Compound & Symmetry & System & Method & Remark & Result \\
\hline
BeMnSe2 & I-42d & - & PBEsol & - & maximum local spin moment 4.030 Bohr magnetons; median of the energy distribution of optical transitions 4.718 eV \\
ZrV5Cr2 & I4/mmm & - & HSE06 & - & average volume per atom 13.5 A^3/atom \\
AgCuZnGeTe$_4$ & I-4 & under biaxial strain of -1% in the (001) plane & PBEsol & - & average volume per atom 27.8 A^3/atom \\
Y4CNS2 & P2/m & -0.8% biaxial strain in the (001) plane & r2SCAN & - & mean density of states in a window of roughly ±0.2 eV centred on E$_F$ 0.212 states/eV per atom; elastic strain energy 1.853 meV per atom; mean biaxial stress (tension positive) -2.042 GPa \\
CeBiTe & P4/nmm & - & BEEF-vdW & - & mean density of states in a window of roughly ±0.2 eV centred on E$_F$ 2.153 states/eV per atom; spin polarization P close to the Fermi level 87.31 %; maximum local spin moment 0.844 Bohr magnetons \\
Ga$_6$AlN$_2$As$_5$ & Cm & - & HSE06 & - & theoretical bandgap 0.86 eV \\
YAlCO & R-3m & - & SCAN+rVV10 & - & ΔE$_f$ -1.94 eV per atom \\
NaCl & R3m & +3% biaxial strain in the (11-20) plane, other dimensions held & PBEsol+D3 & - & average electron effective mass 0.49 mₑ \\
ordered In$_{0.4}$Al$_{0.6}$As$_{0.8}$P$_{0.2}$ & I-4m2 & - & r2SCAN & - & average electron effective mass 0.12 mₑ \\
Ru$_6$Cd$_5$P & Immm & under 5 GPa pressure & r2SCAN & - & mean density of states in a window of roughly ±0.4 eV centred on E$_F$ 0.791 states/eV per atom; spin polarization P close to the Fermi level -19.23 %; maximum local spin moment 1.126 Bohr magnetons \\
Ti2CoNi2Si4 & P-3m1 & - & r2SCAN+rVV10 & - & average volume per atom 13.7 A^3/atom \\
NaLaZr2O6 & R3 & - & SevenNet-0+D3(BJ) (machine-learned potential) & without LO-TO splitting & highest-frequency Γ mode without LO–TO splitting 764 cm⁻¹ \\
Pd$_3$Ni$_3$GeSi$_5$ & P4mm & - & optB86b-vdW & - & theoretical bandgap 0.00 eV \\
ScInAlN$_3$ & P3m1 & uniaxial strain ∥ [0001]: +1.2% & LAK & - & average electron effective mass 0.34 mₑ \\
C$_6$N$_4$ (tetracyanoethylene) & P2$_1$/c & under 8 GPa pressure & r2SCAN+D3(BJ) & - & average volume per atom 11.2 A^3/atom \\
BaIr$_2$Tl$_5$ & Immm & under 3 GPa pressure & r2SCAN & - & distance from iridium to the furthest atom in its first coordination sphere 2.885 angstrom; relative change in volume ΔV/V$_0$ -4.891 % \\
VTe$_2$ (vanadium ditelluride) & P6$_3$mc & under 2 GPa pressure & LDA & - & mean density of states in a window of roughly ±0.2 eV centred on E$_F$ 0.910 states/eV per atom \\
ordered CdS$_{0.8}$Se$_{0.2}$ & I4/m & uniaxial strain ∥ [001]: +1% & vdW-DF-C09 & - & average volume per atom 20.7 A^3/atom \\
PdPt$_7$Sn & Imm2 & - & PBEsol & - & lattice parameter a 3.970 angstrom; lattice parameter b 8.383 angstrom; lattice parameter c 8.322 angstrom; mass density 19.07 g/cm^3; mean nearest-neighbor separation 2.767 angstrom \\
TiMnO$_3$ & R3c & under 5 GPa pressure & LDA+U & - & net magnetic moment μ 0.00 μB/atom \\
TlZnCdBO$_3$Cl$_2$ & R3 & under 0.5 GPa pressure & PET-MAD-S 1.6 (machine-learned potential) & - & average volume per atom 22.3 A^3/atom \\
NbIrSi & P-62m & - & HSE06 & - & theoretical bandgap 0.00 eV \\
Ba$_5$V$_5$O$_{14}$ & P-3m1 & under biaxial strain of +1.5% in the (0001) plane & vdW-DF2 & - & net magnetic moment μ 0.21 μB/atom \\
PbCd$_2$Se$_2$Te & P3m1 & - & r2SCAN & - & average volume per atom 26.7 A^3/atom \\